Q: What does r2SCAN+D3(BJ) give for a freestanding sheet of Ga2TeSe (parallel-stacked bilayer, Te on top of Se) (remark: doubtful)?
A: The conduction band minimum below the vacuum level is 4.36 eV.

Task: estimate the PW91 result for Hf2ZrTiO8 in P-4m2 (1 + 1 superlattice).
Answer: calculated energy gap 2.36 eV

Task: estimate the DFT (r2SCAN) result for cubic BZO.
Answer: volumetric mass density 6.176 g/cc, average nearest-neighbor distance 2.277 Å, cell length a 4.205 Å and mean nearest-neighbour (NN) distance of zirconium for a coordination number of 6 2.103 Å
Measurements on it find a density of 6.26 g/cm³ (cubic, theoretical (X-ray) density) and a = 4.193 Å (cubic perovskite).

Q: What does DFT-PBE give for K2PtSeS in Pmmm, orthorhombic (superlattice with 1/1 periodicity)?
A: The m_h* (harmonic average over directions) is 1.591 mₑ.

Task: estimate the DFT (LDA) result for a freestanding sheet of niobium diselenide (NbSe2) (two monolayers stacked with a 180° twist, selenium above selenium).
Answer: density of states N(E) averaged over approximately E_F ± 0.2 eV 0.896 states/eV per atom

Q: What does DFT (r2SCAN) give for In2Ga2Sb3P in Cmm2, orthorhombic (superlattice with 1/1 periodicity)?
A: The E_form is -0.23 eV atom⁻¹.

Task: estimate the non-SCC DFTB+LJ (tight binding) result for a freestanding sheet of molybdenum(IV) sulfide (MoS2) (180°-twisted bilayer with S in the hollow position).
Answer: calculated smallest valence-to-conduction band gap at the same k-point 2.190 eV

Q: What does PET-OMat-S (machine-learned potential) give for FeCoPtNi in P4/mmm?
A: The elastic tensor component C44 is 132.5 GPa, the Hill-averaged Poisson ratio is 0.291, the longitudinal sound velocity v_l (polycrystalline) is 5.015 km s⁻¹, the S-wave velocity of the polycrystalline material is 2.723 km s⁻¹ and the elastic Debye temperature θ_D is 390.9 K.